Calculated properties

crystal	symmetry	theory	average volume per atom [Å³/atom]
SrPt2Al2	I4/mmm	r2SCAN meta-GGA	19.8
LaB5C	P4mm	r2SCAN meta-GGA	9.8
BaScO2(OH)	Pmc21	r2SCAN meta-GGA	12.8
LaCuSn3	I4mm	r2SCAN meta-GGA	25.2